DFT results

r²SCAN gives MgScZr (space group P4/nmm) a density of states within about 0.4 eV of the Fermi level of 0.901 states/eV per atom.

vdW-DF3-opt2 predicts that Ag1 Cu1 Sb1 (space group P4/nmm, no. 129) (remark: without LO-TO splitting) has a highest zone-center phonon frequency of 170 cm⁻¹.

GGA-PBEsol gives the (1 1 0) surface plane of Pt4 V1 (space group I4/m, no. 87) (slab thickness = 13.0 Å) a density of states within about 0.2 eV of the Fermi level of 1.250 states/eV per atom.

Experimentally, undoped Cu2ZnSiS4 (wurtz-stannite, Pmn21) has a band gap of 2.99 eV (indirect, E perpendicular to c, extrapolated to 0 K). GGA-PBEsol gives Ag_Zn in wurtzite-kesterite copper zinc silicon sulfide (1 of 4 replaced) a computed widest gap near the Fermi level of 1.606 eV and a computed gap between filled and empty levels of 0.000 eV.

GGA-PBEsol predicts that neutral Vac_Si (site 2 of 2) in Ge1 O4 Si1 (space group Pmmm, no. 47) (48-atom cell, chemical potentials of the pure elements) has a formation energy of 14.4 eV.

HSE12s gives Ge_Al in Al2 Co3 Nb1 (space group P4/mmm, no. 123) (1 of 8 replaced) a density of states within about 0.4 eV of the Fermi level of 0.286 states/eV per atom.

GGA-PBEsol predicts that Ag_Ir in Hf2 Ir1 (space group I4/mcm, no. 140) (12.5% Ag doping) has a density of states within about 0.4 eV of the Fermi level of 1.040 states/eV per atom.

HSE gives neutral Vac_Te in Ir1 Te2 Zr6 (space group P31m, no. 157) (27 atoms per supercell) a density of states within about 0.4 eV of the Fermi level of 0.637 states/eV per atom.